Calculated properties

Formula, Case, Method, Remark, Reverse activation barrier from the separately adsorbed products [eV]
dissociation of adsorbed N2H4 into adsorbed NH2NH and H on NH-precovered Mo(110) (7.1 NH per nm²), surface cell area 1.12 nm², r2SCAN+rVV10//rev-vdW-DF2, "the same calculation in rev-vdW-DF2 missed its lab check on clean surfaces' barriers; the layer rearranges into a lower form than its reference; the layer has a lower arrangement that the search missed; the layer rearranges into a higher form than its reference, and a lower one may exist; the search may have missed a lower arrangement of the layer", 1.88